Computed values

RPA+ on HSE06's orbitals predicts that F interstitial migration in hexagonal BN (-1 charge state) (remark: this method missed its lab check) has a migration barrier (within the (0 0 1) plane) of 0.50 eV.
HSE06 predicts that B interstitial migration in wurtzite ZnO (space group No. 186) (+3 charge state) has a migration barrier (within the (0 0 1) plane) of 1.22 eV.
r2SCAN predicts that Ga-vacancy-assisted migration of Ga-site Ti in zinc blende GaAs (-2 charge state) (remark: this method missed its lab check) has a migration barrier (in all three dimensions) of 1.85 eV.
r²SCAN on a learned potential's paths predicts that Se interstitial migration in zinc blende ZnSe (path: the easiest) has a migration barrier of 0.08 eV.
r2SCAN gives K interstitial migration in 3C-SiC (space group No. 216) (+1 charge state, unpaired electrons: 2) (remark: If the spin changes on the way, to 0 unpaired electrons, the barrier in r2SCAN could be as low as 1.42 eV; If the spin changes on the way, to 0 unpaired electrons, the barrier in HSE06 could be as low as 1.24 eV) a migration barrier (in all three dimensions) of 1.58 eV.
CCSD(T) embedded in RPA+ gives Br interstitial migration in ordered zinc blende Si0.5Ge0.5 (+1 charge state) (remark: At the highest saddle the closed shell isn't the lowest electronic state; The region's orbitals weren't clearly set apart from the rest in both structures, so the two regions may not be alike; The program warned of embedding_orbital_count_uncertain; not checked against measurements) a migration barrier (in all three dimensions) of 1.86 eV.
r²SCAN on a learned potential's paths gives Ti interstitial migration in Al3Ti5Zr (space group No. 193) (path: the easiest) a migration barrier of 0.16 eV.
HSE06 predicts that F interstitial migration in rutile GeO2 (space group No. 136) (+1 charge state) has a migration barrier (along [1 -1 0]) of 1.88 eV.
r²SCAN on a learned potential's paths predicts that Sc vacancy hopping in Ga3Sc5 (space group No. 12) (path: the easiest) has a migration barrier of 0.78 eV.
CCSD(T) embedded in RPA+ predicts that Hf migration by the interstitial mechanism in BAs (zinc-blende, charge 0) (remark: The region's orbitals weren't clearly set apart from the rest in both structures, so the two regions may not be alike; The program warned of embedding_orbital_count_uncertain; this method missed its lab check) has a migration barrier (in all three dimensions) of 2.28 eV.
HSE06 predicts that Cl interstitial migration in zinc blende AlAs (space group No. 216) (+1 charge state) has a migration barrier (in all three dimensions) of 1.29 eV.
r2SCAN predicts that Ca interstitial migration in bulk 2H-WS2 (space group No. 194) (+2 charge state) (remark: r2SCAN's barrier changed by -0.29 eV from the smaller supercell to the larger, so it may not be converged in the cell's size) has a migration barrier (within the (0 0 1) plane) of 1.59 eV.